Calculated properties

compound & case & functional & remark & result \\
\hline
amorphous In-Ga oxide (In:Ga = 1:2) & O atom (bonded to 1 In and 2 Ga; 2.87 Å from the defect) at an O vacancy with one H 3.6 Å away (charge -1; as H on metal; the missing O was bonded to 1 In and 2 Ga; the metals nearest to the vacant site are In at 1.5 Å, Ga at 1.7 Å, In at 2.5 Å, Ga at 3.0 Å and Ga at 3.3 Å) & r2SCAN & such values missed their lab check; a learned potential made the glass; metals trap two of the electrons, and in HSE06 such forms are almost never as stable as charge +1 & quadrupole coupling C_Q of ¹⁷O 5.16 MHz; field-gradient asymmetry η 0.66 \\
amorphous In-Zn mixed oxide with a molar In-to-Zn ratio of 1:3 & O atom (bonded to 4 Zn; 2.95 Å from the defect) at interstitial H (charge -1; as a hydroxyl; nearest metals Zn at 2.5 Å, Zn at 2.6 Å, Zn at 2.7 Å, Zn at 2.7 Å and Zn at 2.8 Å) & LAK on r²SCAN geometries & such values missed their lab check; a learned potential made the glass; it may ionize in a larger cell; metals trap two of the electrons, and in HSE06 such forms are almost never as stable as charge +1; includes a lasting rearrangement of the glass; the sign means little, as η is near 1 & quadrupole coupling C_Q of ¹⁷O -1.23 MHz \\
amorphous InGaZnO$_4$ quenched at 270 K/ps & O atom (neighbours Ga at 1.87 Å (which has 4 O), Zn at 1.97 Å (4 O), Ga at 2.05 Å (4 O), Zn at 2.12 Å (4 O); 2.38 Å from the defect) at an O vacancy with one H 2.3 Å away (charge -1; as H on metal; the missing O was bonded to 2 In and 2 Zn; the metals nearest to the vacant site are Zn at 1.6 Å, In at 1.8 Å, Zn at 1.9 Å, In at 2.3 Å and Ga at 3.4 Å) & r2SCAN & such values missed their lab check; a learned potential made the glass; it may ionize in a larger cell; metals trap two of the electrons, and in HSE06 such forms are almost never as stable as charge +1; the sign means little, as η is near 1 & quadrupole coupling C_Q of ¹⁷O 3.52 MHz; field-gradient asymmetry η 0.94 \\
amorphous form of Ga$_2$O$_3$ & O atom (bonded to 3 Ga; 2.86 Å from the defect) at an O vacancy holding one H (charge +1; as H on metal; the missing O was bonded to 3 Ga; nearest metals Ga at 1.9 Å, Ga at 2.2 Å, Ga at 2.2 Å, Ga at 3.2 Å and Ga at 3.4 Å) & r2SCAN & such values missed their lab check; a learned potential made the glass & quadrupole coupling C_Q of ¹⁷O 5.76 MHz; field-gradient asymmetry η 0.13 \\